interstitial oxygen close to the interface of SiO2 with the (001) face of silicon (model 2), 5.7 Å deep in a-SiO2 from interface 2, 1 O + 1 Si bonded in charge state 0, 2 Si bonded in charge state -2 / TASK (remark: one site in one model; shallow levels aren't counted) / equilibrium charge state at EF = E_VBM of Si 0.00 e / q(EF = EC), Si -2 e
P_Si–H complex near the Si(001)/Si4O5N2 interface, located in Si, interface 1 at a distance of 3.5 Å / TASK (remark: one site in one model; shallow levels aren't counted; its depth differs with its charge) / equilibrium charge state at EF = E_VBM of Si 2 e / q(EF = EC), Si 0.00 e